Computed values

formula	space group	case	functional	remark	result
the gas-phase dissociative electron attachment e⁻ + SbMe2(NHMe) → SbMe2 + NHMe⁻	-	-	ωB97M-V//ωB97X-D3(BJ)	not checked against measurements	0 K thermochemical limit for the reaction 2.09 eV
freestanding (001)-oriented monoclinic ZrO2 (P21/c) thin film with a thickness of 5 cation layers	-	adsorbate-free	r²SCAN+rVV10	the same calculation in HSE06 missed its lab check; the k-mesh can miss a band edge	E_vac − E_VBM(bulk) averaged over both surfaces 7.62 eV
Sb 2-atom cluster on α-cristobalite SiO2(101) with 4.9 F per square nanometre	-	most stable structure located, not reacted with the substrate	HSE06+D3(BJ)//r²SCAN+rVV10	the same calculation in r2SCAN+rVV10 missed its lab check	binding energy per atom relative to isolated adatoms (positive = bound) 1.35 eV; dissociation energy for loss of one atom as an isolated adatom 2.70 eV; Eb = (E_slab + n E_atom − E_cluster/slab)/n 1.60 eV
IM2 (aqueous Si–N cleavage by HF2⁻, Si(CH3)2(NH2)-NHSiH3 cluster model of SiCN)	-	3 further explicit waters, etchant at 1 mol/L, associative path; at this point: adduct	B3LYP-D4/C-PCM	-	Si-N bond distance (bond to the leaving group) 1.865 Å; Si–F distance to the incoming group 1.755 Å; angle between the newly formed bond and the leaving-group bond 87 degrees
AlN (10-10) surface, otherwise clean	-	reaction NH2* → NH* + H* (decomposition of an adsorbed fragment; the group's H moves to a surface N atom that is three or more bonds from its site, and its N atom bonds to a surface Al atom that is two bonds from its site) at two bonded surface atoms (Al-NH2 and N-H), 1.23 nm² slab cell	HSE06-D3(BJ)//r²SCAN+rVV10	not checked against measurements; the initial surface has a lower form	reaction energy (ΔE_rxn) 0.50 eV
non-crystalline RuO2 skin on Ru(0001) carrying 3.8 OH groups per nm² (native oxide of ruthenium, modelled)	-	reaction MoOCl4 → MoOCl3* + Cl*, lateral cell area: 1.57 nm²	RPBE//r²SCAN+rVV10	r2SCAN+rVV10 missed its lab check on barriers; a lower path may exist; a structure isn't fully relaxed; includes a rearrangement of the surface; its electronic state is in doubt; one patch of a glass that a learned potential made	transition-state energy relative to the adsorbed state 0.26 eV
Zn3 cluster adsorbed on clean alpha-Al2O3(0001)	-	most stable horizontal arrangement	r²SCAN+rVV10	the flat form isn't level	minimum Zn–Zn distance within the cluster 2.50 Å; shortest interatomic distance to O in the surface 2.04 Å; net Bader charge of the cluster 0.15 e; cluster-projected net spin moment, Hirshfeld scheme 0.0 Bohr magnetons; adhesion energy relative to the free cluster frozen in its supported geometry (positive = bound) 1.82 eV
the gas-phase dissociation GeH2(OH2) → GeH(OH2) + H	-	-	PBE0-D3(BJ)//ωB97X-D3(BJ)	not checked against measurements	0 K bond dissociation energy 2.88 eV
the aqueous oxidation of the Ge-Si bond of GeH2(SiH3)-SiH3 (a cluster model of SiGe) by HO2⁻	-	no further explicit waters, etchant at 1 mol/L, multistep oxidation	PBE0-D3(BJ)/SMD//B3LYP-D4	this method missed its lab check; with so few waters the separated reactants lie too high, so the etchant seems too reactive; ωB97M-V's barriers for Ge and SiGe are far above those from measured etch rates	effective activation Gibbs energy at 25 °C (maximum rise above the lowest preceding minimum, reactants and off-path minima included) 30.2 kJ/mol; log10 k (Eyring, per bond, k in s⁻¹, 25 °C, 1 M etchant) 7.5
the reaction Ru(C2H5)Cp(CO)2* → RuCp(CO)2* + C2H5* on Ru(10-11)	-	-	harmonic transition-state theory on r²SCAN+rVV10//rev-vdW-DF2	the same calculation in rev-vdW-DF2 missed its lab check on barriers; further bonds break past the saddle	log10 of the forward rate constant in s⁻¹ at 200 °C 6.5; log10 of the forward rate constant in s⁻¹ at 300 °C 7.8; log10 of the forward rate constant in s⁻¹ at 400 °C 8.7; common logarithm of the rate constant of the back reaction in s⁻¹ per site, at 300 °C and unit coverages -7.6; log10 of the probability of reaction per surface impingement from the gas at 300 °C 0.0
amorphous-phase ZrF4	-	reaction Zr* + F* + SiCl4(g) → ZrCl* + SiFCl3(g) at a top Zr atom (originally bonded to 6 F), lateral cell area of 1.39 nm²	rev-vdW-DF2//r²SCAN+rVV10	not checked against measurements; one site of one small amorphous model	reaction energy of the ligand's uptake -0.20 eV
amorphous 3:2:1 indium-gallium-zinc oxide	-	Ga atom (bonded to 5 O; 3.25 Å from the defect) at an O vacancy holding two H (charge +2; as one H on metal and a hydroxyl; the missing O was bonded to 2 In, 1 Ga and 1 Zn; nearest metals Ga at 1.9 Å, Zn at 2.4 Å, In at 2.7 Å, In at 3.0 Å and In at 3.7 Å)	LAK on r²SCAN geometries	such values missed their lab check; a learned potential made the glass	gallium-71 quadrupolar coupling C_Q 4.5 MHz
the reaction CH2N* → CH2* + N* on Si-terminated PtSi(011) (axes b < a < c)	-	-	RPBE//rev-vdW-DF2	not checked against measurements; the surface itself rearranges	reaction energy with each species adsorbed separately 1.35 eV
MnP-type NiSi	Pnma	Al on Ni's site	GGA-PBEsol	not checked against measurements	formation energy change ΔE_form for a -1.5% hydrostatic change in cell volume 122 meV; formation energy change ΔE_form for a +1.5% hydrostatic change in cell volume -120 meV; formation energy relative to the unstrained crystal at -2% biaxial strain in the (001) plane 201 meV; formation energy relative to the unstrained crystal at +2% biaxial strain in the (001) plane -233 meV; formation energy change ΔE_form (uniaxial stress ∥ [100], -1% strain) 4 meV; formation energy change ΔE_form (uniaxial stress ∥ [100], +1% strain) -9 meV
amorphous InGaZnO4 with a low mass density of 5.24 g cm⁻³	-	O atom (bonded to 2 In and 1 Ga at 1.81 to 2.20 Å), no defects, quench #5	r²SCAN	such values missed their lab check; a learned potential made the glass	electric quadrupole coupling constant C_Q of the O-17 nucleus 5.60 MHz; electric field gradient asymmetry parameter 0.55
gaseous ZnCl2(OMe2)	-	name: dichloro(dimethyl ether)zinc	ωB97M-V without VV10//ωB97X-D3(BJ)	not checked against measurements	mean static electronic polarizability ⟨α⟩ 12.4 Å3
reaction Cu(acac)2* → Cu(acac)* + acac* on Al-terminated θ-CuAl2(001) precovered with 15.9 Al per nm²	-	1.83 nm² cell, acac: acetylacetonate	RPBE//rev-vdW-DF2	a bond is so stretched that an adsorbate may be little more than its pieces; an adsorbed state may be short-lived; it may split as it lands; the saddle is mainly another motion than the bond's breaking	energy barrier for the surface reaction from the adsorbed initial state 0.02 eV
a-Ga-Zn-O (cation ratio Ga:Zn = 5:1)	-	Ga atom (neighbours O at 1.84, 1.87 and 1.88 Å; H at 1.52 Å; nearest metal Zn at 2.94 Å; 1.52 Å from the defect) at an O vacancy holding one H (charge -1; as H on metal; the missing O was bonded to 3 Ga; nearest metals Ga at 1.5 Å, Ga at 1.7 Å, Ga at 2.1 Å, Ga at 3.2 Å and Ga at 3.4 Å)	LAK ΔSCF on r²SCAN geometries	not checked against measurements; a learned potential made the glass; metals trap two of the electrons, and in HSE06 such forms are almost never as stable as charge +1; without the cell's charged background, about 0.2 eV higher per unit of positive charge	XPS chemical shift ΔEb of the Ga 2p level relative to its mean in the defect-free film -0.65 eV
monoclinic (P21/c) HfO2 with Ni on 6.25% of the cation sites and compensating vacancies on 3.12% of the O sites	-	stress-free, one quasi-random Hf30Ni2O62 cell	r²SCAN+rVV10	-	mean Z* of Ni 2.08 e; mean Z* of Hf 5.09 e; mean Z* of O -2.53 e
tetragonal P42/nmc HfO2 with Sc substituting 6.25% of the cation sites and charge-compensating vacancies on 1.56% of the O sites	-	coherent with the (001) plane of the polar phase at -1% biaxial strain, in its own most stable orientation, one SQS supercell (Hf30Sc2O63)	r²SCAN+rVV10	this method missed its lab check; functionals disagree widely	orientationally averaged static dielectric constant, clamped cell 54.9; clamped out-of-plane static dielectric constant with the c axis lying in the film plane 79.9; lowest principal static dielectric constant at constant strain 17.8; middle principal static relative permittivity at fixed strain 61.7; greatest principal value of the static relative permittivity tensor at zero strain change 85.1
loss of Cl⁻ from MoCl3Br on gas-phase electron attachment to leave neutral MoCl2Br	-	-	r²SCAN-D4//ωB97X-D3(BJ)	not checked against measurements	0 K thermochemical limit for the reaction 0.10 eV
the second transition state in the aqueous cleavage of the Si-C bond of Si(OSiH3)3-CH3 (a cluster model of a low-k organosilicate) by HF with H3O⁺	-	3 further explicit waters, etchant at 1 mol/L, its parts already together, associative path; at this point: Si-C breaks and H transfer	ωB97M-V/SMD//B3LYP-D4	-	Wiberg bond order between the central Si and the leaving C 0.47; IAO partial charge of the central Si 1.86 e; intrinsic atomic orbital (IAO) charge of the departing carbon -0.88 e
an isolated pair of neutral N and Mo atoms	-	lowest electronic state found, the interaction energy over the bare nuclei's repulsion	scalar-relativistic r²SCAN	not checked against measurements	screening function at an interatomic distance of 0.15 Å 0.343; screening function at an interatomic distance of 0.2 Å 0.269; screening function at an interatomic distance of 0.25 Å 0.214; screening function at an interatomic distance of 0.3 Å 0.169; screening function at an interatomic distance of 0.35 Å 0.134; screening function at an interatomic distance of 0.4 Å 0.107
initially bare rutile TiO2(110), after replacing 0.9 O per nm² by 2 Br each	-	1.15 nm² cell	r²SCAN+rVV10	a rebuilt layer, which a real surface needn't reach; sensitive to the slab's thickness	no. of broken back bonds (whole cell) 1
excess chlorine atom in a-TaN	-	avg. over cells, lowest-energy site occupancy 1/2, equilibrium with Cl2 (ideal gas)	PBEsol on rescaled r²SCAN geometries	not checked against measurements; a most stable site has a host atom moved to another place, and a lower one may have been missed; the glass itself settled at a site, which makes this unsure; a learned potential made the glass	decimal logarithm of the gas-phase pressure in bar at 25 °C -20.2; decimal logarithm of the gas-phase pressure in bar at 100 °C -14.2; decimal logarithm of the gas-phase pressure in bar at 400 °C -3.7
aqueous cleavage of the Ge-O bond of GeH3-OH by H2O2 (keeping its O-O bond)	-	3 additional explicit water molecules, 1 M etchant, associative mechanism	ωB97M-V/SMD//B3LYP-D4	this method missed its lab check; no saddle was found, so a constrained structure stands in for it	electronic energy of the germanium–oxygen bond cleavage transition state (TS2) referenced to the infinitely separated reactants -7.3 kJ/mol
aq. HO2⁻ oxidation of Ge(GeH3)(SiH3)(OH)-SiH3 (Ge-Si bond, cluster model for SiGe)	-	1 M etchant, +3 explicit H2O, multi-step oxidation	PBE0-D3(BJ)/SMD//B3LYP-D4	this method missed its lab check; ωB97M-V's barriers for Ge and SiGe are far above those from measured etch rates	ΔG‡(25 °C, largest rise from reactants or any earlier minimum) 39.5 kJ/mol; log10 k (Eyring, per bond, k in s⁻¹, 25 °C, 1 M etchant) 5.9
chd ligand (1,3-cyclohexadiene) bound to the Mo(110) surface	-	chd: 1,3-cyclohexadiene	RPBE//rev-vdW-DF2	the same calculation in rev-vdW-DF2 missed its lab check on binding energies	free energy of adsorption with harmonic vibrational contributions at 200 °C and 10 Pa 0.28 eV; free energy of adsorption with harmonic vibrational contributions at 300 °C and 10 Pa 0.57 eV; free energy of adsorption with harmonic vibrational contributions at 400 °C and 10 Pa 0.85 eV
freestanding (001)-oriented monoclinic Hf0.5Zr0.5O2 (P21/c) thin film with a thickness of 2 cation layers	-	Hf and Zr ordered in alternating planes, 2 × (O → 2 F) per face per 27 Å² surface cell	one-shot HSE06 on r²SCAN+rVV10 orbitals and geometries	not checked against measurements; the k-mesh can miss a band edge	electron affinity (EA) from the bulk conduction band minimum, higher-vacuum-level face 5.03 eV; electron affinity (EA) based on the bulk conduction band edge, on the side where the vacuum level is lower 4.92 eV
TS for the homogeneous vapor-phase exchange of ligands that converts TaI5 and Al(C2H5)3 into Ta(C2H5)I4 and Al(C2H5)2I	-	on the singlet potential energy surface	ωB97X-D3(BJ)	-	length of the Ta-I bond being cleaved 2.83 Å; Ta–I Mayer BO (bond being broken) 0.86; length of the Al-C bond being cleaved 2.06 Å; Al–C Mayer BO (bond being broken) 0.71; bond-forming Ta···C distance 2.51 Å; MBO(Ta···C) for the bond being formed 0.50
3rd TS for Si-O cleavage with H2PO4⁻(aq) as the etching species and the Si(OH)3-OSiH3 cluster standing in for SiO2	-	3 further explicit waters, etchant at 1 mol/L, associative path; at this point: Si-O breaks	ωB97M-V/SMD//B3LYP-D4	-	Wiberg bond order between the central Si and the leaving O 0.17; IAO partial charge of the central Si 1.90 e; intrinsic atomic orbital (IAO) charge of the departing oxygen -0.88 e
InGaZnO4 (R3m) with Y on 25% of the Ga sites (3.1×10²¹ cm⁻³)	-	crystal with Ga and Zn in separate layers, periodic array of neutral dopants, at the undoped r2SCAN lattice, no spin-orbit coupling	HSE06 on r²SCAN geometries	this method missed its lab check	calculated doping-induced band gap change between the host-like band edges 0.165 eV